Simulation summary

Within DFT-r2SCAN, Al 2p core-level photoemission in w-aluminium nitride (reference: aluminium, in space group 225) is found to have a core-level-to-VBM binding energy difference of 71.38 eV, a BE shift of -1.32 eV, an initial-state contribution to the core-level shift of -3.21 eV and a final-state contribution to the CLS of 1.89 eV.

Within DFT-r2SCAN, Sr 3d core-level photoemission in O9SrV4 (P4/n) (reference: strontium, in space group 225) is found to have a core-level-to-VBM binding energy difference of 132.84 eV, a BE shift of -1.36 eV, an initial-state contribution to the core-level shift of -3.21 eV and a final-state contribution to the CLS of 1.85 eV.

Within DFT-r2SCAN, Ag 3d core-level photoemission in AgAsBa (P63/mmc) (reference: silver, in space group 225) is found to have a core-level-to-VBM binding energy difference of 369.08 eV, a BE shift of 0.78 eV, an initial-state contribution to the core-level shift of 0.34 eV and a final-state contribution to the CLS of 0.44 eV.

Within DFT-HSE06, Sr 3d5/2 core-level photoemission in Ge2MgO7Sr2 melilite is found to have a core-level-to-VBM binding energy difference of 129.29 eV.